First-principles data

Crystal	System	Method	Remark	Result
α-cristobalite SiO$_{2}$(101) with a single-silanol density of 4.9 nm⁻²	reaction O-H* + WCl6 → O-WCl5* + HCl (first ligand exchange), computational cell spanning 1.63 nm^2	HSE06-D3(BJ)//r2SCAN+rVV10 with a ωB97M-V cluster correction	r2SCAN+rVV10 missed its lab check on barriers; a lower path may exist	energy barrier, largest rise from a minimum to a saddle point 0.67 eV; energy of the transition state with respect to the infinitely separated reactants 0.03 eV; reverse activation energy (largest rise from a minimum to a saddle point) 1.18 eV; overall kinetic barrier (largest E$_{later}$ − E$_{earlier}$ over all pairs of states, counting desorption) 0.67 eV
amorphous Si$_{3}$N$_{4}$ functionalized with NH$_{2}$ (4.3/nm²) and NH (4.3/nm²)	etch step (*N)3Si(NH2) + HF(g) + NH3(g) → (*N)2SiF(NH2) + *NH + NH3(g) (HF breaking the Si-N back bond, with NH3 as the proton's relay), Si site, reactant r(Si-N) = 1.72, 1.75, 1.77, 1.77 Å, rupture of the 1.77 Å bond, A$_{cell}$ = 1.16 nm²	rev-vdW-DF2//r2SCAN+rVV10	r2SCAN+rVV10 missed its lab check on barriers; a higher saddle may lie on the way; its edge-sharing tetrahedra may be unusually reactive; one patch of a glass that a learned potential made; one site of one small amorphous model; the barrier may be largely the molecule's release from another site; the surface is metastable, as it has a lower form	intrinsic activation barrier (referenced to the adsorbed reactants) 2.20 eV
Ge(100)-(2×1), with one Br on each dimer atom	etch step (*Ge)2(*GeBr)GeBr + HF(g) → (*Ge)2GeBrF + *GeHBr (HF breaking the Ge-Ge dimer bond), 1.28 nm² cell	RPBE//r2SCAN+rVV10	r2SCAN+rVV10 missed its lab check on barriers	intrinsic activation barrier (referenced to the adsorbed reactants) 1.87 eV; E$_{TS}$ (relative to separated reactants) 2.15 eV; backward activation energy E$_{a}$,b 0.91 eV; overall activation energy (maximum energy increase from any state to any subsequent state) 2.15 eV
bare p(2×2) reconstruction of Si(100), dimers buckled	reaction MoO2Cl* → MoO2* + Cl* (further dissociation; following MoO2Cl2 → MoO2Cl* + Cl*; the grafted Mo is bonded to one Si of the surface), 1.18 nm² simulation cell	r2SCAN+rVV10	not checked against measurements; a lower path may exist; a spin crossing wasn't calculated; its electronic state is in doubt; other bonds change too; the products lie above the transition state; the saddle covers only part of the step	forward barrier from the beginning of the reaction path 0.98 eV
hydroxylated m-HfO$_{2}$($\bar{1}$11) (2.3 terminal OH nm⁻², 2.3 bridging OH nm⁻²)	reaction O-H* + Cu(hfac)2 → O-Cu(hfac)* + Hhfac (first ligand exchange), 1.31 nm² simulation cell	RPBE//r2SCAN+rVV10	r2SCAN+rVV10 missed its lab check on barriers; a higher saddle may lie on the way; a lower path may exist	transition-state energy relative to the adsorbed state 0.70 eV; TS energy vs. separated reactants 1.53 eV; backward barrier from an intermediate 0.54 eV; overall kinetic barrier for reaction and desorption (largest cumulative climb between any state and a later one) 1.53 eV
fluorinated monoclinic ZrO2(-111), with 18.0 F per nm²	ligand transfer F* + SiCl3(CH3) → Cl* + SiFCl2(CH3), which hands Cl to a top Zr atom (originally bonded to 5 F and 3 O), 1.33 nm² cell	r2SCAN+rVV10	this method missed its lab check on barriers; a higher saddle may lie on the way; the starting site has a lower form; the surface is metastable, as it has a lower form	ΔE‡ relative to the adsorbed state 0.83 eV; E$_{TS}$ relative to the separated reactants 0.31 eV; E$_{TS}$ − E$_{products}$(ads) 0.58 eV; overall barrier height with desorption, max(E$_{j}$ − E$_{i}$) for state j after state i 0.83 eV
H-terminated Si$_{0.5}$Ge$_{0.5}$(100)-(2×1) with one H per dimer atom	etch step (*Ge)(*Si)(*SiH)Ge(OH) + H2O(g) → (*Ge)(*SiH)Ge(OH)2 + *SiH (H2O breaking the Ge-Si back bond), bond cleavage at the Ge initially bound to O (1.81 Å), Si (2.40 Å), Si (2.48 Å) and Ge (2.45 Å), the broken bond being 2.40 Å long, 1.22 nm² cell	r2SCAN+rVV10	this method missed its lab check on barriers; one random arrangement of the alloy	intrinsic activation barrier (referenced to the adsorbed reactants) 1.80 eV; E$_{TS}$ (relative to separated reactants) 1.30 eV; backward activation energy E$_{a}$,b 1.05 eV
bare InAs(111)B surface in its (2×2) phase	reaction Sb(CH3)3(g) → Sb(CH3)2* + CH3* (dissociative adsorption) at two atoms of one trimer (bare As and bare As), 1.92 nm² simulation cell	rev-vdW-DF2//r2SCAN+rVV10	r2SCAN+rVV10 missed its lab check on barriers	transition-state energy relative to the adsorbed state 2.51 eV; TS energy vs. separated reactants 2.00 eV; overall activation energy, largest rise from any state to a later one 2.51 eV
clean GaAs(001)-(2×4)β2	reaction H2O(g) → OH* + H* (dissociative adsorption; OH goes to the Ga atom and H to the As atom) at a threefold atom at the trench's edge and the dimer atom that it bears (bare Ga and bare As), 2.55 nm² simulation cell	rev-vdW-DF2//r2SCAN+rVV10	r2SCAN+rVV10 missed its lab check on barriers	transition-state energy relative to the adsorbed state 1.21 eV; TS energy vs. separated reactants 0.54 eV; ΔE‡_rev 0.92 eV
H-covered 3C-SiC(001)-2×1	reaction Al(CH3)3(g) + H* → Al(CH3)2* + CH4(g) (exchange with a surface group; the two bonds swap partners) at a surface Si atom, 1.52 nm² cell	HSE06-D3(BJ)//r2SCAN+rVV10	not checked against measurements	transition-state energy relative to the adsorbed state 1.31 eV; TS energy vs. separated reactants 0.68 eV; barrier for the back reaction of the adsorbed products 1.63 eV; overall kinetic barrier for reaction and desorption (largest cumulative climb between any state and a later one) 1.31 eV
clean GaN(10$\bar{1}$0) apart from one Si atom occupying the nearest like top-layer site not bonded to the site	reaction NH3(g) + CH3* → NH2* + CH4(g) (exchange with a surface group; the molecule's H atom bonds to the surface group's C atom, and the rest of the molecule stays on the surface) at a surface Ga atom, neighbouring N capped by H, 1.32 nm² simulation cell	r2SCAN+rVV10	not checked against measurements; a barrierless path may exist; its electronic state is in doubt	transition-state energy relative to the adsorbed state 1.07 eV; TS energy vs. separated reactants -0.90 eV; barrier for the back reaction of the adsorbed products 0.46 eV
unpassivated clean AlN(10$\bar{1}$0) surface	reaction NH3(g) → NH2* + H* (dissociative adsorption; NH2 goes to the Al atom and H to the N atom) at two top atoms that face each other across a trough (bare Al and bare N), 1.23 nm² simulation cell	HSE06-D3(BJ)//r2SCAN+rVV10	r2SCAN+rVV10 missed its lab check on barriers	transition-state energy relative to the adsorbed state 0.16 eV; TS energy vs. separated reactants -1.80 eV; ΔE‡_rev 0.30 eV
InN (000$\bar{1}$) face covered with adsorbed hydrogen	reaction Ga(CH3)3(g) + H* → Ga(CH3)2* + CH4(g) (exchange with a surface group; the molecule's C atom bonds to the surface group's H atom, and the rest of the molecule stays on the surface) at a surface N atom, θ(H) = 3/4, in-plane cell area 1.30 nm²	rev-vdW-DF2//r2SCAN+rVV10	not checked against measurements	transition-state energy relative to the adsorbed state 1.45 eV; TS energy vs. separated reactants -0.11 eV; barrier for the back reaction of the adsorbed products 0.77 eV
fluorine-passivated wurtzite ZnO(10$\bar{1}$0) with 11.9 fluorine atoms per nm²	ligand transfer F* + PCl3 → Cl* + PFCl2, which hands Cl to a top Zn atom (originally bonded to 4 F and 1 O), in-plane supercell area: 1.34 nm2	HSE06-D3(BJ)//r2SCAN+rVV10	r2SCAN+rVV10 missed its lab check on barriers; a higher saddle may lie on the way; the barrier may be largely the molecule's release from another site; the surface is metastable, as it has a lower form	ΔE‡ relative to the adsorbed state 0.56 eV; E$_{TS}$ relative to the separated reactants -0.05 eV; E$_{TS}$ − E$_{products}$(ads) 0.57 eV
hydroxylated rutile SnO$_{2}$(110) with 4.7 terminal and 4.7 bridging OH groups per nm²	reaction O-H* + O-SnI3* → (O)2SnI2* + HI (later ligand exchange; following O-H* + SnI4 → O-SnI3* + HI; the grafted Sn is bonded to one O and one OH of the surface), 1.29 nm² simulation cell	RPBE//r2SCAN+rVV10	r2SCAN+rVV10 missed its lab check on barriers; a lower path may exist; sensitive to the slab's thickness; the saddle may be that of another motion	activation barrier 1.15 eV; reverse activation barrier, largest minimum-to-saddle rise 0.08 eV; overall kinetic barrier for reaction and desorption (largest cumulative climb between any state and a later one) 1.15 eV
amorphous LaAlO$_{3}$ network	reaction Al-O + H2S → Al-SH + H-O of one molecule with one Al-O bond, one reaction site chosen for a low transition state: 1.73 Å bond, attacked Al 4-fold coordinated by O, leaving O linked to 2 Al and 1 La, making angles of 114° and 138° with the bond	r2SCAN on r2SCAN+rVV10 geometries	barely checked against measurements; a learned potential made the glass; other bonds change too; probably about 0.2 eV too low, to judge by coupled cluster on molecules; the search is unsure in glasses with a metal; the attacked bond doesn't fully break	E$_{act}$ with respect to the molecule's most favorable state next to the bond 0.05 eV
OH-covered a-InGaZnO$_{4}$ with 6.9 OH sites per nm²	reaction OH* + H2O2 → OOH* + H2O (surface group's replacement), computational cell spanning 1.16 nm^2	RPBE//r2SCAN+rVV10	not checked against measurements; a higher saddle may lie on the way; one patch of a glass that a learned potential made	transition-state energy above the adsorbed reactants 0.47 eV; energy of the transition state with respect to the infinitely separated reactants 0.40 eV; transition-state energy relative to the adsorbed products 0.36 eV; overall kinetic barrier (largest E$_{later}$ − E$_{earlier}$ over all pairs of states, counting desorption) 0.47 eV
amorphous TiO$_{2}$ network	reaction Ti-O + H2S → Ti-SH + H-O of one molecule with one Ti-O bond, for the bond with the lowest-lying transition state identified	r2SCAN on r2SCAN+rVV10 geometries	barely checked against measurements; a learned potential made the glass; probably about 0.2 eV too low, to judge by coupled cluster on molecules; the search is unsure in glasses with a metal; the molecule may have easier ways to react; the attacked bond doesn't fully break; includes the molecule's move from another atom, where it may react more easily	E$_{act}$ with respect to the molecule's most favorable state next to the bond 0.40 eV
bare InP(110)	reaction N2H4 → NHNH2* + H* (dissociative adsorption), 1.47 nm² cell	ωB97M-V//r2SCAN+rVV10	r2SCAN+rVV10 missed its lab check on barriers	transition-state energy relative to the adsorbed state 1.77 eV; TS energy vs. separated reactants 0.44 eV; ΔE‡_rev 1.09 eV
Cl-terminated Ge(001)-(2×1)	reaction Si2H6(g) + Cl* → SiH3* + SiH3Cl(g) (exchange with a surface group; the two bonds swap partners) at a surface Sn atom next to Ge, 2.56 nm² simulation cell	rev-vdW-DF2//r2SCAN+rVV10	not checked against measurements	transition-state energy relative to the adsorbed state 1.80 eV; TS energy vs. separated reactants 1.52 eV; barrier for the back reaction of the adsorbed products 2.21 eV; overall kinetic barrier for reaction and desorption (largest cumulative climb between any state and a later one) 1.80 eV
hydroxylated Al$_{2}$O$_{3}$(0001) of the α phase, with 15.3 bridging OH groups per nm²	reaction O-ZnEt* + H2O → O-Zn(OH)* + C2H6 (co-reactant's ligand exchange; following O-H* + ZnEt2 → O-ZnEt* + C2H6; the grafted Zn is bonded to one O and two OH of the surface), computational cell spanning 1.37 nm^2	r2SCAN+rVV10	this method missed its lab check on barriers; the reference surface relaxed to a lower form	transition-state energy above the adsorbed reactants 1.34 eV; energy of the transition state with respect to the infinitely separated reactants 0.67 eV; transition-state energy relative to the adsorbed products 1.53 eV
hydrogenated amorphous silicon, with 10% H (modelled as H12Si108)	reaction Si-Si + H2S → Si-SH + H-Si of one molecule with one Si-Si bond, mean over 3 typical bonds	r2SCAN+rVV10	barely checked against measurements; a learned potential made the glass; probably about 0.2 eV too low, to judge by coupled cluster on molecules; many such bonds gave no path; at some sites the attacked bond doesn't fully break; at some sites it includes the molecule's move from another atom, where it may react more easily	E$_{act}$ with respect to the molecule's most favorable state next to the bond 1.04 eV
amorphous TiSi$_{2}$O$_{6}$ network	reaction Ti-O + NH3 → Ti-NH2 + H-O of one molecule with one Ti-O bond, at a representative 1.79 Å Ti–O bond, with the attacked Ti coordinated by 4 O, and the leaving O by 1 Si and 1 Ti at 129° to that bond	r2SCAN+rVV10	barely checked against measurements; a learned potential made the glass; other bonds change too; probably about 0.2 eV too low, to judge by coupled cluster on molecules; the search is unsure in glasses with a metal; includes the molecule's move from another atom, where it may react more easily; the attacked bond doesn't fully break	E$_{act}$ with respect to the molecule's most favorable state next to the bond 2.16 eV
β-ZrF$_{4}$ ($\bar{1}$11) facet	ligand transfer F* + AlCl2(CH3) → Cl* + AlFCl(CH3), which hands Cl to a top Zr atom (originally bonded to 6 F), in-plane supercell area: 1.80 nm2	rev-vdW-DF2//r2SCAN+rVV10	r2SCAN+rVV10 missed its lab check on barriers; a higher saddle may lie on the way	ΔE‡ relative to the adsorbed state 0.58 eV; E$_{TS}$ relative to the separated reactants -0.74 eV; E$_{TS}$ − E$_{products}$(ads) 0.34 eV; overall barrier height with desorption, max(E$_{j}$ − E$_{i}$) for state j after state i 1.35 eV
unpassivated clean GaN(10$\bar{1}$0) surface	reaction SiH2Cl2(g) → SiH2Cl* + Cl* (dissociative adsorption; SiH2Cl goes to the Ga atom and Cl to the N atom) at two top atoms that face each other across a trough (bare Ga and bare N), 1.32 nm² simulation cell	rev-vdW-DF2//r2SCAN+rVV10	r2SCAN+rVV10 missed its lab check on barriers; a lower path may exist	transition-state energy relative to the adsorbed state 2.49 eV; TS energy vs. separated reactants 1.89 eV; ΔE‡_rev 0.80 eV; overall activation energy, largest rise from any state to a later one 2.49 eV
ZnF$_{2}$ (110) surface	ligand transfer F* + SiCl3(CH3) → Cl* + SiFCl2(CH3), which hands Cl to a top Zn atom (originally bonded to 5 F), in-plane supercell area: 1.65 nm2	r2SCAN+rVV10	this method missed its lab check on barriers	ΔE‡ relative to the adsorbed state 0.80 eV; E$_{TS}$ relative to the separated reactants -0.24 eV; E$_{TS}$ − E$_{products}$(ads) 1.05 eV
pristine Ta(110) surface	reaction Cl* + AlMe2* → AlMe2Cl (ligand's removal by a reducing agent's fragment; following AlMe2Cl → AlMe2* + Cl*; the grafted Al is bonded to four Ta of the surface), 1.23 nm² simulation cell	rev-vdW-DF2//r2SCAN+rVV10	not checked against measurements; no saddle was found; the starting surface has a lower form	activation barrier 2.73 eV
HfF$_{4}$ (100) surface	ligand transfer F* + AlCl3 → Cl* + AlFCl2, which hands Cl to a top Hf atom (originally bonded to 6 F), in-plane supercell area: 1.52 nm2	rev-vdW-DF2//r2SCAN+rVV10	r2SCAN+rVV10 missed its lab check on barriers	ΔE‡ relative to the adsorbed state 0.34 eV; E$_{TS}$ relative to the separated reactants -1.08 eV; E$_{TS}$ − E$_{products}$(ads) 0.45 eV
hydroxylated bixbyite In$_{2}$O$_{3}$(111) with 3.4 bridging OH/nm²	reaction O-H* + InMe2(dmp) → O-InMe2* + NMe2Pr (first ligand exchange; dmp = 3-dimethylaminopropyl), 1.78 nm² simulation cell	HSE06-D3(BJ)//r2SCAN+rVV10	r2SCAN+rVV10 missed its lab check on barriers; a higher saddle may lie on the way	transition-state energy relative to the adsorbed state 0.93 eV; TS energy vs. separated reactants -0.41 eV; barrier for the back reaction of the adsorbed products 1.20 eV
pristine Pt(111) surface	reaction Br* + H* → HBr (ligand's removal by adsorbed hydrogen; following HBr → Br* + H*), 1.07 nm² simulation cell	rev-vdW-DF2//r2SCAN+rVV10	not checked against measurements; its electronic state is in doubt; the products lie above the transition state; the saddle covers only part of the step; the saddle may be that of another motion	activation barrier 0.15 eV; overall kinetic barrier for reaction and desorption (largest cumulative climb between any state and a later one) 1.43 eV
pristine Al(111) surface	reaction WF6 → WF5* + F* (dissociative adsorption), 1.10 nm² simulation cell	RPBE//r2SCAN+rVV10	r2SCAN+rVV10 missed its lab check on barriers; a higher saddle may lie on the way; the saddle covers only a later part of the step	transition-state energy relative to the adsorbed state 0.40 eV; TS energy vs. separated reactants -0.01 eV; overall activation energy, largest rise from any state to a later one 0.40 eV